Simulation summary

- magnesium oxide (space group Fm-3m), pair made of a boron atom occupying a magnesium lattice site and a fluorine atom occupying an oxygen lattice site, q = -1, S = 1/2, approximate Cs symmetry: HSE06 hybrid DFT net spin on all the B atoms 0.64 electrons, net spin on all the F atoms 0.01 electrons, net spin on all the Mg atoms 0.12 electrons, net spin on all the O atoms 0.23 electrons
- 4H-silicon carbide, pair made of a boron atom occupying a silicon lattice site and a gallium atom occupying a silicon lattice site, 4H, charge state -1, S = 1/2, hh configuration on the Si sublattice, approx. C1 symmetry: HSE06 hybrid DFT net spin on all the B atoms 0.00 electrons, net spin on all the C atoms 0.89 electrons, net spin on all the Ga atoms 0.07 electrons, net spin on all the Si atoms 0.04 electrons
- hafnon (hafnium silicate), pair made of a boron atom occupying a silicon lattice site and antisite silicon on the hafnium sublattice, q = 0, S = 1/2, approximately C1 symmetry: PBEsol on HSE06 geometries (remark: a lower, rearranged state exists) net spin on all the B atoms 0.00 electrons, net spin on all the Hf atoms -0.01 electrons, net spin on all the O atoms 1.00 electrons, net spin on all the Si atoms 0.01 electrons